Calculated properties

O vacancy near the interface of HfO2/SiO2 on Si(001) (model 2), 0.5 Å into the amorphous SiO2 from interface 1, the upper (001) face of Si against SiO2, total charge 0, reaction: Si-Si + H2O → Si-OH + H-Si by r²SCAN + transition-state theory with a kT/h prefactor (remark: one path at one site in one model; the bonds that change differ from those named; not checked against measurements) -> log₁₀ of the forward reaction rate (s⁻¹) including zero-point energy at 125 °C -16.1, log₁₀ of the forward reaction rate (s⁻¹) including zero-point energy at 400 °C -4.0, log10 k_r (s⁻¹, ZPE-corrected, T = 125 °C) -16.3, log10 k_r (s⁻¹, ZPE-corrected, T = 400 °C) -4.1